With r2SCAN + spin-orbit coupling, we obtain for Pb<sub>2</sub>HgO<sub>2</sub>(SO<sub>4</sub>) (space group P-1, no. 2) a VB spin splitting of 0.00 meV, a valence-band spin-splitting coefficient α of 0.00 eV Å, a conduction-band spin splitting Δ<sub>c</sub> of 0.00 meV and a conduction band spin splitting parameter α<sub>c</sub> of 0.00 eV Å.
Calculations on ZnSeBr (space group P2/m) with r2SCAN + spin-orbit coupling yield a VB spin splitting of 0.00 meV, a valence-band spin-splitting coefficient α of 0.00 eV Å, a conduction-band spin splitting Δ<sub>c</sub> of 0.00 meV and a conduction band spin splitting parameter α<sub>c</sub> of 0.00 eV Å.
With r2SCAN + spin-orbit coupling, we obtain for BiAuCl<sub>6</sub> (space group P-1, no. 2) a VB spin splitting of 0.00 meV, a valence-band spin-splitting coefficient α of 0.00 eV Å, a conduction-band spin splitting Δ<sub>c</sub> of 0.00 meV and a conduction band spin splitting parameter α<sub>c</sub> of 0.00 eV Å.
With r2SCAN + spin-orbit coupling, we obtain for CaZnTi<sub>2</sub>O<sub>6</sub> (space group C2/c, no. 15) a VB spin splitting of 0.00 meV, a valence-band spin-splitting coefficient α of 0.00 eV Å, a conduction-band spin splitting Δ<sub>c</sub> of 0.00 meV and a conduction band spin splitting parameter α<sub>c</sub> of 0.00 eV Å.
Calculations on Fr2TlYCl6 (space group Fm-3m) with r2SCAN + spin-orbit coupling yield a VB spin splitting of 0.00 meV, a valence-band spin-splitting coefficient α of 0.00 eV Å, a conduction-band spin splitting Δ<sub>c</sub> of 0.00 meV and a conduction band spin splitting parameter α<sub>c</sub> of 0.00 eV Å.
Calculations on RbInH<sub>4</sub> (space group I4<sub>1</sub>/a, no. 88) with r2SCAN + spin-orbit coupling yield a VB spin splitting of 0.00 meV, a valence-band spin-splitting coefficient α of 0.00 eV Å, a conduction-band spin splitting Δ<sub>c</sub> of 0.00 meV and a conduction band spin splitting parameter α<sub>c</sub> of 0.00 eV Å.
Calculations on RbCd(SCN)<sub>3</sub> (space group P2<sub>1</sub>/c, no. 14) with r2SCAN + spin-orbit coupling yield a VB spin splitting of 0.00 meV, a valence-band spin-splitting coefficient α of 0.00 eV Å, a conduction-band spin splitting Δ<sub>c</sub> of 0.00 meV and a conduction band spin splitting parameter α<sub>c</sub> of 0.00 eV Å.
Calculations on SrSe2F10 (space group C2/c) with r2SCAN + spin-orbit coupling yield a VB spin splitting of 0.00 meV, a valence-band spin-splitting coefficient α of 0.00 eV Å, a conduction-band spin splitting Δ<sub>c</sub> of 0.00 meV and a conduction band spin splitting parameter α<sub>c</sub> of 0.00 eV Å.
With r2SCAN + spin-orbit coupling, we obtain for TlPbInCl<sub>6</sub> (space group P312, no. 149) a VB spin splitting of 0.00 meV, a valence-band spin-splitting coefficient α of 0.06 eV Å and a conduction-band spin splitting Δ<sub>c</sub> of 200 meV.
Calculations on RbLiMg(BH<sub>4</sub>)<sub>4</sub> (space group Aea2, no. 41) with r2SCAN + spin-orbit coupling yield a VB spin splitting of 0.00 meV and a conduction-band spin splitting Δ<sub>c</sub> of 0.00 meV.
With r2SCAN + spin-orbit coupling, we obtain for LiSrBS<sub>3</sub> (space group Pnma, no. 62) a VB spin splitting of 0.00 meV, a valence-band spin-splitting coefficient α of 0.00 eV Å, a conduction-band spin splitting Δ<sub>c</sub> of 0.00 meV and a conduction band spin splitting parameter α<sub>c</sub> of 0.00 eV Å.
With r2SCAN + spin-orbit coupling, we obtain for Ba<sub>2</sub>Sb<sub>2</sub>O<sub>2</sub>Se<sub>3</sub> (space group C2/m, no. 12) a VB spin splitting of 0.00 meV, a valence-band spin-splitting coefficient α of 0.00 eV Å, a conduction-band spin splitting Δ<sub>c</sub> of 0.00 meV and a conduction band spin splitting parameter α<sub>c</sub> of 0.00 eV Å.